DFT results

GFN1-xTB (tight binding) gives In₄PAs₂Sb (P3m1) (ordered P3m1 structure with 30% unlike-atom pairs) a ΔE relative to the P3m1 ordered structure (20% unlike pairs) of 0.636 meV atom⁻¹. PBE+D3(BJ) gives Nb2S3Se (P-3m1) (P-3m1 order with 5% unlike pairs) a ΔE relative to the P3m1 ordered structure (20% unlike pairs) of 1.259 meV atom⁻¹.